DFT results

revTPSS gives tetragonal Ta-Ir compound Ta2Ir in I4/mmm a volume of 17 Å3/atom.
HSE06 gives chalcopyrite-type CuPN2 (biaxial ε∥ = +0.8%, (100) plane) a calculated minimum direct band gap of 3.762 eV, a strain energy of 1.257 meV per atom and a mean biaxial stress (tension positive) of 2.866 GPa.
PET-OMat-S (machine-learned potential) gives LaMnSb2 in P4/nmm a volume of 26 Å3/atom.
r²SCAN gives KLiZnO2 in C2/m (+3.6% uniaxial strain along [001]) a strain energy of 5.220 meV per atom and a uniaxial stress (tension positive) of 3.748 GPa.
r²SCAN predicts that Ta7Mo in I4/mmm (+1.5% biaxial strain in the (001) plane) (remark: doubtful) has a strain energy of 5.215 meV per atom.
r²SCAN gives LiNbO2 in P63/mmc (-1.2% uniaxial strain along [11-20]) a me* of 1.44 m₀.
TASK gives hexagonal Y-Pd-In compound Y6PdIn2 in P-62m (strained +2.4% in shear between [1-100] and [11-20]) a calculated bandgap of 0.0 eV.
r²SCAN gives CoTaMo4 in Cmmm a calculated density of 11.17 g/cm3, a mean NN distance of 2.696 Å, a unit cell dimension a of 4.466 Å, a unit-cell edge length b of 9.360 Å, a lattice constant c of 4.435 Å and a ⟨dNN⟩ (Co site, 8-fold coordination) of 2.732 Å.
r²SCAN predicts that orthorhombic Mn2IrCo2PdGa2 in Fmm2 has a volume of 13 Å3/atom.
SevenNet-l3i5 (machine-learned potential) gives rhombohedral La2FeRhO6 (lanthanum iron rhodium oxide) in R-3 (remark: without LO-TO splitting) a maximum zone-center phonon frequency (no LO-TO splitting) of 612 cm^-1.
MACE-MPA-0 (machine-learned potential) gives cubic Li-Zr-Pd-In compound LiZrPdIn in P-43m a Voigt–Reuss–Hill shear modulus of 40.90 GPa, a Hill Young's modulus EH of 104.8 GPa, an elastic stiffness c11 of 110.6 GPa, an elastic stiffness c12 of 64.03 GPa, an elastic stiffness c44 of 59.60 GPa and a Voigt-Reuss-Hill Poisson ratio ν_VRH of 0.281.
MACE-MPA-0 (machine-learned potential) predicts that tetragonal MnCdGe2As4 in I-4 has an elastic stiffness c44 of 19.46 GPa, a Voigt-Reuss-Hill Poisson ratio ν_VRH of 0.362, a longitudinal wave velocity of the polycrystalline aggregate of 3.784 km/s, a transverse wave speed cT in a polycrystalline solid of 1.758 km/s and a Debye temperature from elastic constants of 201.1 K.
HSE06 predicts that orthorhombic Eu-Zn-In compound EuZnIn in Imm2 has a volume of 26 Å3/atom.
r²SCAN+D3(BJ) predicts that orthorhombic C4H10N2O2 in Pnma (under biaxial strain of +1.6% in the (100) plane, other dimensions fixed) has a me* of 2.39 m₀.
In the lab, unstrained YCuO2 (phase not stated) shows an optical gap of 3.5 eV. LAK predicts that delafossite YCuO2 in R-3m (+2% biaxial strain in the (0001) plane) has a calculated bandgap of 2.9 eV.
r²SCAN+D3(BJ) gives orthorhombic titanium(III) oxychloride (TiOCl) in Pmmn (remark: doubtful: the average over energy may be far from the value at the Fermi level itself, and can even change the other way) an electronic density of states near the Fermi level (within about 0.2 eV) of 0.515 states/eV per atom.
EAM (force field) gives MoCoCu2 in P4/mmm an elastic stiffness c11 of 111.0 GPa, an elastic stiffness c12 of 208.3 GPa, an elastic stiffness c13 of 109.3 GPa, an elastic stiffness c33 of 180.0 GPa and an elastic stiffness c44 of 64.56 GPa.
PBEsol gives orthorhombic BaAg2SiS3Se in Cmm2 (remark: doubtful) a static k value of 12.
In the lab, BeTe (F-43m) shows a bulk modulus of 66.8 GPa. r²SCAN gives wurtzite beryllium telluride an incompressibility of 59 GPa.
HSE06 gives trigonal SrMoTeO6 in P312 a calculated bandgap of 1.8 eV.
SG4 gives orthorhombic cadmium germanium arsenide (CdGeAs2) in Amm2 an electronic density of states near the Fermi level (within about 0.4 eV) of 0.279 states/eV per atom.
PBEsol+DMFT predicts that rhombohedral Cd-Ni compound Cd6Ni in R-3 has a maximum long-time d-shell magnetic moment in the paramagnetic phase of 0.048 μ_B, a largest instantaneous d-shell magnetic moment of 0.897 μ_B and an effective mass enhancement of 1.138.
BEEF-vdW gives cubic Cu-Ir-In compound Cu3IrIn8 in Pm-3m a volume of 23 Å3/atom.
r²SCAN gives tetragonal Cs5CuO2Te in P4/mmm a Voigt–Reuss–Hill shear modulus of 7.21 GPa, a Hill Young's modulus EH of 19.26 GPa, an elastic stiffness c11 of 34.42 GPa, an elastic stiffness c12 of 8.96 GPa and an elastic stiffness c13 of 13.92 GPa.